Compound	Space group	Case	Theory	Remark	Result
(11-20)-oriented NiF3 surface	R-3, #148	4.8 Å thick layer	MS0	doubtful: it includes the strain energy of another functional's geometry	surface energy 0.67 J m⁻²
Zr2Br5Cl	Amm2, #38	point defect Ti(Zr), on 1 of 8 sublattice sites	vdW-DF2	doubtful: the moment doesn't fit the electron count, so bands are partly filled on this k-mesh	total magnetization of the cell 0.780 μB; largest local magnetic moment (spin contribution) 0.813 μB